DFT results

Task: estimate the DFT (r2SCAN) result for a neutral O vacancy (site 4 of 4) in Zn2GeSi2O8 in P-1 (26-atom cell).
Answer: mean outward shift of the defect site's first shell of neighbours -0.071 Å and largest shift of a host atom 0.217 Å

Task: estimate the DFT (r2SCAN) result for neutral Ni on the Hf site in intermetallic HfRh$_4$NiZn$_2$ in P4/mmm, no. 123 (32-atom cell).
Answer: mean outward shift of the defect site's first shell of neighbours -0.070 Å and largest shift of a host atom 0.070 Å

Q: What does DFT (r2SCAN) give for neutral Nb on the Hf site in hafnium niobium nitride Hf$_4$NbN$_4$ in I4/m, no. 87 (36-atom cell)?
A: The mean outward shift of the defect site's first shell of neighbours is 0.016 Å and the largest shift of a host atom is 0.035 Å.

Q: What does DFT (r2SCAN) give for a neutral missing N atom (site 2 of 2) in Hf$_5$TiC$_2$N$_4$ in P$\bar{3}$m1, no. 164 (36-atom cell)?
A: The mean outward shift of the defect site's first shell of neighbours is 0.033 Å and the largest shift of a host atom is 0.047 Å.